Formula & Symmetry & System & Functional & Remark & Result \\
\hline
Ni6Zn2Ge & #189 & point defect O(i)^{0}, 27-atom cell, from the pure elements & HSE06 & doubtful: it includes the strain energy of another functional's geometry & energy of formation 0.40 eV \\
CdZn5S5Se & #8 & point defect Se(S)^{0} (site 1 of 5), 36-atom cell & r2SCAN & - & average nearest-neighbor outward relaxation at the defect site 0.087 Å; displacement d_max of the most displaced host atom 0.099 Å \\
WRh3 & #194 & point defect In(Rh), 1 in 18 & r2SCAN & doubtful: the average over energy may be far from the value at the Fermi level itself, and can even change the other way & N(E) within ~0.4 eV of EF 0.675 states/eV per atom \\
CsGaBiH & #156 & point defect H(i)^{0}, 36-atom cell & HISS & doubtful & computed width of the largest electronic gap close to EF 0.206 eV; M_tot per cell 1 Bohr magnetons \\
HfTaSSe3 & #156 & point defect V(S)^{0}, 24-atom cell, from the pure elements & HSE06+D3(BJ) & doubtful: it includes the strain energy of another functional's geometry & energy of formation 2.89 eV \\
Ni7GaAs2 & I4/mmm & (100) surface, 3.6 Å film & BEEF-vdW & doubtful: the cells may differ in a second way, such as a distortion that only some of them made, so their differences needn't come from the stated change & N(E) within ~0.2 eV of EF 0.980 states/eV per atom \\
VRu3Ge2 (101) & #123 & 8.5 Å film & r2SCAN & - & E_surf 2.16 J/m² \\
MgZn2Te3 (010) & #36 & 11.4 Å film & PET-OMat-S (machine-learned potential) & - & E_surf 0.29 J/m² \\
magnesium pyrosulfate & #2 & point defect Se(S) (4-fold site), 1 in 8 & r2SCAN & - & computed width of the largest electronic gap close to EF 4.921 eV; computed HOMO-LUMO gap 4.921 eV \\
CdHgAsBr & #51 & nanosheet, 2 layers & rVV10 & - & energy of cleavage 0.44 J/m² \\
Ga2BP3 (11-20) & #156 & 5.4 Å film & HSE06 & - & computed minimum direct band gap 0.708 eV \\
BeAg2SnSe4 & #121 & - & HSE06 & - & computed width of the largest electronic gap close to EF 0.749 eV; computed HOMO-LUMO gap 0.749 eV \\
rock-salt lead polonide (110) & - & 11.6 Å film & TASK & - & E_vac − E_CBM 3.79 eV \\
Ru2AlSi & #123 & - & MS-B86bl & - & N(E) within ~0.2 eV of EF 0.424 states/eV per atom; Fermi-surface average of vF 5.681 10⁵ m/s \\
Sc3CoRh2Pt6 & C2/m & - & optB88-vdW & - & N(E) within ~0.4 eV of EF 0.855 states/eV per atom; spin polarisation near the Fermi level -14.21 %; largest local spin magnetic moment μ_spin 1.334 Bohr magnetons \\
AlB2-type scandium diboride & - & point defect C(B), 1 in 16 & HSE06 & - & substitution energy E_sub 0.61 eV \\
A15 Nb3Ge & Pm-3n & As substituting for Nb, 1 in 24 & HSE06 & - & N(E) within ~0.4 eV of EF 0.631 states/eV per atom \\
MoIr3 & #194 & point defect Sr(Mo), 1 in 6 & vdW-DF-C09 & - & N(E) within ~0.4 eV of EF 0.561 states/eV per atom \\
TiCu6Al6 & #12 & point defect Pb(Al) (site 2 of 3), 1 in 12 & PBEsol & - & N(E) within ~0.4 eV of EF 0.319 states/eV per atom \\
cesium hexabromouranate(IV) & #225 & (111) surface, 12.7 Å film & rMS-RPBEl & doubtful: it includes the strain energy of another functional's geometry & E_surf -0.07 J/m² \\
Zr3TaSe8 & #12 & nanosheet, 1 layer & HSE06+D3(BJ) & - & computed Eg 0.00 eV \\
Ca2Cu4Si3P & P4mm & neutral Si vacancy (site 1 of 3), 30-atom cell & WC & - & N(E) within ~0.4 eV of EF 0.283 states/eV per atom \\
La2NiGa6 & Fm-3m & - & HSE06 & - & N(E) within ~0.2 eV of EF 0.238 states/eV per atom \\
TiHf2NbO8 & #65 & - & AM05 & - & largest local spin magnetic moment μ_spin 0.680 Bohr magnetons \\
WTiO4 (110) & #109 & 7.1 Å film & HSE12 & doubtful: it includes the strain energy of another functional's geometry & E_surf 0.81 J/m² \\
Ba2GeBi2 & C2/m & (010) surface, 4.6 Å film & PET-OMAD-S+D3(BJ) (machine-learned potential) & - & E_surf 0.66 J/m² \\
Hf4PdPtNi2Si4 & Pm & - & HSE06 & - & mean atomic volume 17.2 Å3/atom \\
V3C (010) & #62 & 16.4 Å film & PBEsol & - & E_surf 3.46 J/m² \\
HfNb2VN4 & #156 & point defect Hf(Nb)^{0} (site 1 of 2), 32-atom cell & r2SCAN & - & N(E) within ~0.4 eV of EF 0.317 states/eV per atom \\
orthorhombic ruthenium diboride & - & point defect Ge(Ru), 1 in 8 & r2SCAN+D3(BJ) & - & N(E) within ~0.4 eV of EF 0.261 states/eV per atom \\
VHf2TaC4 & #166 & point defect Vac(V)^{0}, 32-atom cell & PBEsol & - & N(E) within ~0.4 eV of EF 0.318 states/eV per atom \\
TaTe4I & #2 & - & r2SCAN+D3(BJ) & - & computed width of the largest electronic gap close to EF 0.463 eV; computed HOMO-LUMO gap 0.463 eV \\